Computed values

| Crystal | System | Theory | Remark | Result |
|---|---|---|---|---|
| regular O atom near the a-HfO₂/a-In₂O₃ interface | 0.3 Å into the amorphous In2O3 from interface 2, total charge +1, reaction: O-H → H on another O, sought towards the channel's middle | r2SCAN + transition-state theory with a kT/h prefactor | one path at one site in one model; not checked against measurements | log10 of the zero-point-corrected forward rate per second (at 125 °C) 10.1; log10 of the zero-point-corrected forward rate per second (at 400 °C) 11.5; log10 of the zero-point-corrected reverse rate per second (at 125 °C) 7.1; log10 of the zero-point-corrected reverse rate per second (at 400 °C) 9.7 |
| a Si dangling bond (backed by three Si) near the interface of SiO2 on Si0.75Ge0.25(001) strained to Si | 0.8 Å into the Si0.75Ge0.25 from interface 2, total charge 0, reaction: Si• + H2 → Si-H + H | RPBE + transition-state theory with a kT/h prefactor | one path at one site in one model; the released atom ends up bonded, not free; an end point may not be fully relaxed; the same calculation in HSE06 missed its lab check | log10 of the zero-point-corrected forward rate per second (at 125 °C) 0.9; log10 of the zero-point-corrected forward rate per second (at 400 °C) 6.0 |
| V_O near the a-Al₂O₃/a-InGaZnO₄ interface | 1.6 Å into the amorphous InGaZnO4 from interface 2, total charge 0, reaction: the O vacancy + H2 → 2 H on its cations | RPBE + transition-state theory with a kT/h prefactor | one path at one site in one model; not checked against measurements | log10 of the zero-point-corrected forward rate per second (at 125 °C) -1.4; log10 of the zero-point-corrected forward rate per second (at 400 °C) 4.7; log10 of the zero-point-corrected reverse rate per second (at 125 °C) 2.2; log10 of the zero-point-corrected reverse rate per second (at 400 °C) 6.8 |
| V_O near the a-Al₂O₃/a-SiO₂ interface | 6.1 Å into the amorphous SiO2 from interface 1, total charge 0, reaction: among the atoms of Si-Si + H2, a step that breaks H-H and forms Si-H and Si-H | r2SCAN + transition-state theory with a kT/h prefactor | one path at one site in one model; a more direct path may be much lower; may include a change elsewhere in the stack; not checked against measurements | log10 of the zero-point-corrected forward rate per second (at 125 °C) -0.5; log10 of the zero-point-corrected forward rate per second (at 400 °C) 5.2; log10 of the zero-point-corrected reverse rate per second (at 125 °C) -36.0; log10 of the zero-point-corrected reverse rate per second (at 400 °C) -15.8 |
| Si dangling bond with mixed Ge/O/Si backbonding near the interface of a HfO₂/SiO₂ stack on Si₀.₇₅Ge₀.₂₅(001) pseudomorphic to Si | 0.6 Å into the Si0.75Ge0.25 from interface 1, the upper (001) face of Si0.75Ge0.25 against SiO2, total charge 0, reaction: Si-H + HCl → Si-Cl + H2 | r2SCAN + transition-state theory with a kT/h prefactor | one path at one site in one model; an end point may not be fully relaxed; not checked against measurements | log10 of the zero-point-corrected forward rate per second (at 125 °C) -20.2; log10 of the zero-point-corrected forward rate per second (at 400 °C) -6.5; log10 of the zero-point-corrected reverse rate per second (at 125 °C) -15.3; log10 of the zero-point-corrected reverse rate per second (at 400 °C) -3.5 |
| a regular In-O bond near the interface of amorphous SiO2 on amorphous InGaZnO4 (model 2) | 0.4 Å into the amorphous SiO2 from interface 1, total charge 0, reaction: among the atoms of In-O + H2, a step that breaks H-H and forms In-H and O-H | r2SCAN+rVV10 + transition-state theory with a kT/h prefactor | one path at one site in one model; a more direct path may be much lower; not checked against measurements | log10 of the zero-point-corrected forward rate per second (at 125 °C) -7.0; log10 of the zero-point-corrected forward rate per second (at 400 °C) 1.4 |
| oxygen vacancy close to the Si(001)–SiO₂ interface in structural model 2 | 5.0 Å into the amorphous SiO2 from interface 1, total charge +1, reaction: Si-H-Si → Si-Si + H on a nearby anion | HSE06 + transition-state theory with a kT/h prefactor | one path at one site in one model; not checked against measurements | log10 of the zero-point-corrected forward rate per second (at 125 °C) -17.0; log10 of the zero-point-corrected forward rate per second (at 400 °C) -4.5 |
| V_O near the a-HfO₂/a-In₃GaZn₂O₈ interface | 6.3 Å into the amorphous In3GaZn2O8 from interface 2, total charge 0, reaction: the O vacancy + H2 → 2 H on its cations | HSE06 + transition-state theory with a kT/h prefactor | one path at one site in one model; may include a change elsewhere in the stack; not checked against measurements | log10 of the zero-point-corrected forward rate per second (at 125 °C) 4.5; log10 of the zero-point-corrected forward rate per second (at 400 °C) 8.2; log10 of the zero-point-corrected reverse rate per second (at 125 °C) -0.1; log10 of the zero-point-corrected reverse rate per second (at 400 °C) 5.5 |